Computed values

[r2SCAN] amorphous InGaZnO4 (cooled at 3 K/ps), O atom (bonded to 2 In and 2 Zn; 2.96 Å from the defect) at interstitial H (charge +1; as a hydroxyl; nearest metals Zn at 2.4 Å, In at 2.6 Å, In at 2.7 Å, In at 2.8 Å and In at 2.8 Å) (remark: not checked against measurements; a learned potential made the glass; without the cell's charged background, about 0.2 eV higher per unit of positive charge; with the core hole its sign may differ): initial-state O 1s core-level shift (CLS) from the mean O binding energy in the defect-free film = -0.47 eV, ΔE_B(O 1s, initial state) with respect to the same site in the defect-free cell = 0.11 eV